Computed values

Calculations on chain-C6 adsorbed on Ru(10-15) (chain-C6: a chain of bare carbon atoms) with rev-vdW-DF2 yield a shortest adsorbate-to-substrate C–Ru bond distance of 2.02 angstrom and a longest intra-adsorbate C-C bond length of 1.41 angstrom.